{"formula": "BaS2", "sg": "I4/mcm, No. 140", "xc": "r2SCAN+rVV10", "electron occupation of the 5p subshell per barium atom": 6.0, "mean energy of the filled barium 5p states measured from the valence band edge [eV]": -12.74, "electron occupation of the 3p subshell per sulfur atom": 4.8, "mean energy of the filled sulfur 3p states measured from the valence band edge [eV]": -2.86}
{"formula": "AuBe12", "sg": "I4/mmm, No. 139", "xc": "r2SCAN", "E_form [eV/atom]": 0.1}
{"formula": "ErCuW2O8", "sg": "P-1, No. 2", "xc": "r2SCAN", "first-neighbor distance r(W–O) [Å]": 1.78, "first-neighbor distance r(Cu–O) [Å]": 1.83, "first-neighbor distance r(Er–O) [Å]": 2.24}
{"formula": "RbGe", "sg": "P-43n, No. 218", "xc": "r2SCAN", "energy above the ground-state hull [meV/atom]": 0.0, "cohesive energy [eV/atom]": 2.59, "ρ [g/cm³]": 3.62, "measured": "density = 3.63 g/cm³ (cubic)"}
{"formula": "BaMoF7", "sg": "P21/c", "xc": "r2SCAN+U", "energy above the ground-state hull [meV/atom]": 81, "ρ [g/cm³]": 4.42}
{"formula": "Hf4FeRu3", "sg": "Pmmm, No. 47", "xc": "r2SCAN", "orbital-resolved DOS at E_F for Hf 5d (eV⁻¹ per Hf atom)": 0.19, "orbital-resolved DOS at E_F for Fe 3d (eV⁻¹ per Fe atom)": 0.26, "orbital-resolved DOS at E_F for Ru 4d (eV⁻¹ per Ru atom)": 0.12}
{"formula": "NiCuSb2", "sg": "P-3m1, No. 164", "case": "121Sb Mössbauer spectroscopy", "xc": "r2SCAN", "Sb isomer shift δ (vs. InSb) [mm/s]": -0.60, "electric quadrupole interaction parameter eQV_zz for antimony [mm/s]": -3.05, "EFG V_zz (Sb) [×10²¹ V/m²]": 6.95, "η of the EFG at Sb": 0.00}
{"formula": "LiScP2S6", "sg": "P-31c", "xc": "r2SCAN+rVV10 shifted to the HSE06 gap", "direct-transition absorption onset at α = 1 × 10⁴ cm⁻¹ [eV]": 3.23, "calculated absorption onset energy minus bandgap [eV]": 0.18, "direct-transition absorption onset at α = 10 × 10⁴ cm⁻¹ [eV]": 3.69, "absorption coefficient at 589 nm from direct transitions [per μm]": 0.00, "ideal solar cell efficiency for a 0.5 μm thick absorber with direct absorption only [%]": 2.4}
{"formula": "Zr2MnRh", "sg": "P4/mmm, No. 123", "xc": "r2SCAN", "volume dependence of the magnetic moment, ∂ln m/∂ln V": 1.35, "bulk modulus (K) [GPa]": 115}
{"formula": "Ca2Pd4AgSb3", "sg": "P-4m2", "xc": "r2SCAN", "density of states at the Fermi level [per eV per atom]": 0.45}
{"formula": "V3RhAu", "sg": "I4mm, No. 107", "xc": "r2SCAN + spin-orbit coupling", "Rh orbital magnetic moment (spin quantization axis along c) [μB]": 0.000, "Rh orbital magnetic moment (spin quantization axis along [1 −1 0]) [μB]": -0.003}
{"formula": "MoO(PO4)", "sg": "Cc, No. 9", "xc": "r2SCAN+U", "EFG V_zz (Mo) [×10²¹ V/m²]": 17.4, "η of the EFG at Mo": 0.16, "magnitude of e²qQ/h at the Mo site [MHz]": 9.26, "position of the highest-frequency peak in the molybdenum NQR spectrum [MHz]": 2.76, "EFG V_zz (P) [×10²¹ V/m²]": 1.38, "η of the EFG at P": 0.75}
{"formula": "W2NI8", "sg": "P-1, No. 2", "xc": "r2SCAN+U+rVV10", "product of resistivity and electron mean free path along the least favourable axis [×10⁻¹⁶ Ω m²]": 231, "spin polarization of the current [%]": 98}
{"formula": "Pt5InGa", "sg": "P4/mmm, No. 123", "xc": "r2SCAN", "real part ε_1 of the complex permittivity for 633 nm light": -3.0, "imaginary part of the relative permittivity at 633 nm": 22}
{"formula": "Ca3Y3Ge4", "sg": "Amm2, No. 38", "xc": "r2SCAN", "interband ε_2 averaged over 800–2500 nm": 14}
{"formula": "Pt3CuSi5", "sg": "C2/c, No. 15", "xc": "r2SCAN", "plasma energy [eV]": 4.62, "rms band velocity at the Fermi level [×10⁵ m/s]": 6.97, "interconnect figure of merit ρλ [×10⁻¹⁶ Ω m²]": 17.4, "minimum plasma frequency [eV]": 4.36, "largest principal plasma frequency [eV]": 4.88, "best-axis ρλ [×10⁻¹⁶ Ω m²]": 16.4}
{"formula": "CaY2Sc", "sg": "P4/mmm", "xc": "r2SCAN", "orbital-resolved DOS at E_F for Ca 3d (eV⁻¹ per Ca atom)": 0.35, "orbital-resolved DOS at E_F for Y 4d (eV⁻¹ per Y atom)": 0.37, "orbital-resolved DOS at E_F for Sc 3d (eV⁻¹ per Sc atom)": 0.34}
{"formula": "Co2(TeO3)F2", "sg": "Pnma, No. 62", "xc": "r2SCAN+U shifted to the HSE06 gap", "long-wavelength limit of the optical refractive index n_∞": 1.90, "electronic contribution to the dielectric constant": 3.61, "refractive index n (λ = 589 nm)": 1.94, "long-wavelength Δn": 0.094, "birefringence Δn at 589 nm": 0.105, "Abbe coefficient": 30}
{"formula": "FePt5Ga2", "sg": "Cmmm", "xc": "r2SCAN", "density of states at the Fermi level [per eV per atom]": 0.27}
{"formula": "Ca2HfTaAs4", "sg": "P2/m, No. 10", "xc": "r2SCAN", "E_form [eV/atom]": -1.1}
{"formula": "C15H18O5", "sg": "P21", "xc": "r2SCAN+rVV10 shifted to the HSE06 gap", "direct-transition absorption onset at α = 1 × 10⁴ cm⁻¹ [eV]": 3.70, "calculated absorption onset energy minus bandgap [eV]": 0.02, "direct-transition absorption onset at α = 10 × 10⁴ cm⁻¹ [eV]": 3.70, "absorption coefficient at 589 nm from direct transitions [per μm]": 0.00, "ideal solar cell efficiency for a 0.5 μm thick absorber with direct absorption only [%]": 0.6}
{"formula": "La4BiTe7", "sg": "P-4m2", "xc": "r2SCAN+rVV10", "reflectance at 450 nm [%]": 34, "reflectance at 550 nm [%]": 28, "reflectance at 633 nm [%]": 26, "reflectance at 650 nm [%]": 25}
{"formula": "Ca2RuIrSn4", "sg": "Amm2, No. 38", "xc": "r2SCAN", "first-neighbor distance r(Ru–Sn) [Å]": 2.72, "first-neighbor distance r(Ir–Sn) [Å]": 2.74, "first-neighbor distance r(Ca–Ru) [Å]": 3.02, "first-neighbor distance r(Ca–Ir) [Å]": 3.04}
{"formula": "AgNi2IO6", "sg": "R3, No. 146", "xc": "HSE06", "calculated smallest direct band-gap energy E_g,dir [eV]": 2.04, "calculated band gap in the presence of spin-orbit coupling [eV]": 1.90}
{"formula": "TaWB", "sg": "Cmcm, No. 63", "xc": "r2SCAN", "V/N [Å3/atom]": 13}
{"formula": "CrRu6Ga5", "sg": "Immm", "xc": "r2SCAN", "m(Cr) [μB]": 2.55}
{"formula": "YbMnCoGe2", "sg": "I-4m2, No. 119", "xc": "r2SCAN", "V/N [Å3/atom]": 17}
{"formula": "Zr4NbTe4", "sg": "I4/m, No. 87", "xc": "r2SCAN", "electron occupation of the 5p subshell per tellurium atom": 4.3, "occupied Te 5p band center relative to the Fermi level [eV]": -4.09}
{"formula": "K2CdPu3O12", "sg": "P-1, No. 2", "xc": "r2SCAN+U", "V/N [Å3/atom]": 17}
{"formula": "Y2Pt5Cu2Zn", "sg": "P4/mbm, No. 127", "xc": "r2SCAN", "imaginary part of the interband dielectric function at 3 eV": 12, "imaginary part of the interband dielectric function at 5 eV": 6.9}
{"formula": "BaW2O4(PO4)2", "sg": "P21/c, No. 14", "xc": "r2SCAN", "elastic stiffness constant C11 [GPa]": 255, "elastic stiffness constant C12 [GPa]": 27.3, "elastic stiffness constant C13 [GPa]": 34.1, "elastic stiffness constant C22 [GPa]": 89.3, "elastic stiffness constant C23 [GPa]": 41.6, "elastic stiffness constant C33 [GPa]": 105}
{"formula": "MgVPd2", "sg": "P4/mmm, No. 123", "xc": "r2SCAN", "orbital-resolved DOS at E_F for V 3d (eV⁻¹ per V atom)": 1.19, "orbital-resolved DOS at E_F for Pd 4d (eV⁻¹ per Pd atom)": 0.18}